First-principles data

the gas-phase reaction Al(C2H5)2F → Al(C2H5)2 + F was studied in a collision-limit estimate on ωB97M(2)//PBE0-D3(BJ) with Lindemann falloff (remark: not checked against measurements), where its log10 of an upper bound on the rate constant in s⁻¹ at 300 °C, in 100 Pa of N$_2$ equals -43.8.